{"formula": "O₂Si≡Si• centre near the SiO2/Si(110) interface", "case": "1.4 Å into the amorphous SiO2 from interface 1, total charge 0, reaction: among the atoms of Si• + H2S, a step that breaks S-H and forms Si-H", "xc": "HSE06 hybrid DFT", "remark": "one path at one site in one model; a more direct path may be much lower; not checked against measurements", "relative energy of the transition state (zero: separated neutral dangling bond and H2S gas molecule) [eV]": 1.01}